DFT results

compound & space group & case & method & remark & result \\
\hline
trigonal ordered Hg$_{0.5}$Cd$_{0.5}$Te & P3m1 & - & r2SCAN+rVV10 & - & calculated smallest valence-to-conduction band separation at the same k-point 0.21 eV; calculated band gap with SOC 0.00 eV \\
Lu2Ti4O11 & C2/c & N on O's site, site 4e at 0 0.68 0.25 & r2SCAN with HSE06 band edges & further charges may be stable & E(3+/2+) - E$_{VBM}$ 1.46 eV; E$_{CBM}$ - E(3+/2+) 3.34 eV; E(2+/1−) - E$_{VBM}$ 1.74 eV; E$_{CBM}$ - E(2+/1−) 3.07 eV \\
β-Ga2O3 & C2/m & C on O's site next to interstitial Li & HSE06 & - & association energy (positive means attraction) for E$_{F}$ = E$_{v}$ + E$_{g}$/2 -0.62 eV; association energy (positive means attraction) for n-type limit, E$_{F}$ = E$_{c}$ 1.21 eV; association energy (positive means attraction) for neutral defects 0.61 eV \\
monoclinic BaTi$_{2}$F$_{10}$ & C2/c & F-site vacancy (V$_\text{F}$), Wyckoff site 8f, x = 0.08, y = 0.36, z = 0.55 & r2SCAN with HSE06 band edges & further charges may be stable; Its formation energy is below zero at every Fermi level, so either the crystal takes up this defect in bulk, or a competing phase that would limit it isn't listed & 0–0 transition energy for hole capture starting from charge state 0 4.35 eV; relaxation energy for hole capture in charge state 0 1.47 eV; mean phonon energy E$_{ph}$ for capture of a hole by the 0 charge state 63 meV; lower bound on the electron–phonon coupling strength (Huang–Rhys S) for hole capture at defect charge 0 23.2; classical activation energy for non-radiative capture of a hole by the defect with charge 0 1.41 eV; luminescence band maximum for radiative capture of a hole by the defect with charge 0 2.88 eV \\
stannite-type Cu$_{2}$CoSnS$_{4}$ & - & vacancy-mediated Cu self-diffusion, ion charge: 1, path: the easiest & HSE06 on a learned potential's paths & - & migration barrier 1.05 eV \\
orthorhombic In$_{3}$Te & Imma & dilute-limit Al incorporation & r2SCAN+rVV10 & it replaces Te; with a chemical potential of -0.88 eV for the replaced atom & heat of solution ΔH$_{sol}$ from the pure element 0.46 eV \\
double perovskite Sr$_{2}$InTaO$_{6}$ & - & N atom occupying an O lattice site (N$_\text{O}$), 4e site at (0.26, 0.71, 0.04), most favorable growth conditions for the defect & r2SCAN with HSE06 band edges & - & formation energy with the Fermi level at midgap 1.98 eV \\
wurtzite CdSe & P63mc & La on Cd's site & r2SCAN+rVV10 with HSE06 band edges & further charges may be stable & E(1+/0) - E$_{VBM}$ 1.57 eV; E$_{CBM}$ - E(1+/0) 0.02 eV \\